According to DFT (r2SCAN), an O atom (bonded to 1 Ga and 3 Zn; 3.41 Å from the defect) at interstitial H (charge -1; as H on metal; nearest metals In at 1.7 Å, Zn at 2.8 Å, Ga at 3.6 Å and Ga at 3.8 Å) in InGaZnO4 (amorphous, low density, 4.75 g/cm³) (remark: such values missed their lab check; a learned potential made the glass; usually not the lowest form at this charge) has a quadrupole coupling C_Q of ¹⁷O of 3.39 MHz and a field-gradient asymmetry η of 0.28.